Computed values

ZrTiS₄ [Pmmn, No. 59]
functional: DFT (PBE)
calculated maximum bandgap in the neighbourhood of the Fermi energy: 0.588 eV
calculated HOMO-LUMO energy gap ΔEHL: 0.588 eV

hcp Ag [P63/mmc], (0001) surface, 4.7 Å film
functional: DFT-LDA
remark: doubtful: the k-mesh, or the interpolation on it, may be too coarse
vacuum work function: 5.14 eV
experimental value: Ag (phase not stated): work function 4.3 eV (vacuum work function)

SnSSe [P3m1]
functional: PBE+D3(BJ)
hole effective mass mh* harmonically averaged over directions: 0.742 m_e

In₂Ga₂As₃Sb [Pm, No. 6], neutral As-on-Ga antisite (next to 4 As), 32-site supercell
functional: r2SCAN meta-GGA
mean radial displacement of the defect's first coordination shell (positive outward): 0.131 Å
maximum change in position of a host atom: 0.183 Å

InPb₄Te₅ [I4/mmm, No. 139], (100) facet, 6.8-Å-thick slab
functional: r²SCAN+SOC
vacuum work function: 4.72 eV

In₂SeS [R3m, No. 160], atomically thin sheet, 1-layer slab
functional: r²SCAN+D3(BJ)
remark: doubtful
electron affinity: 4.38 eV

Pb₆S₅Se [P2/m, No. 10], neutral missing S atom (site 3 of 3), 24-atom supercell, referenced to the pure elements
functional: DFT-LDA
defect formation energy: 2.38 eV

NiPt [P6̄m2, No. 187], (112̄0) facet, 9.4-Å-thick slab
functional: r2SCAN meta-GGA
magnetization M: 0.61 μB/atom

HfVN2 [P3m1], neutral V vacancy, under +2.4% of biaxial strain in the (0001) plane, 36-atom cell, from the pure elements
functional: PET-OMAD-S (machine-learned potential)
defect formation energy: 2.94 eV

NbWTi₂O₈ [Pm, No. 6]
functional: r2SCAN meta-GGA
volume: 11.0 Å3/atom

anatase-type tin(IV) oxide, (001) facet, 5.2-Å-thick slab
functional: DFT (PBEsol)
calculated band gap: 0.00 eV
experimental value: bulk SnO2 (P42/mnm): band gap 3.5 eV (approximate)

zinc-blende cadmium(II) telluride [F4̄3m, No. 216], neutral missing Te atom, in the cadmium-rich limit, using a cell of 32 atoms
functional: PET-OMat-S (machine-learned potential)
defect formation energy: 1.49 eV

InGaAsN [I212121]
functional: DFT (PBEsol)
average bond length from N to its 4 closest atoms: 2.093 Å

beta-YDS [C2/m, No. 12], (110) facet, 16.1-Å-thick slab
functional: PBE0@PBE
ionization potential: 8.06 eV

MnP-type NiSi [Pnma], Sn substituting for Si, 1 in 16
functional: r²SCAN+rVV10
substitution energy: 1.30 eV

2H-aluminium nitride, (101̄0) facet, 10.8-Å-thick slab
functional: LAK
remark: doubtful: it includes the strain energy of another functional's geometry
E_surf: 2.32 J m-2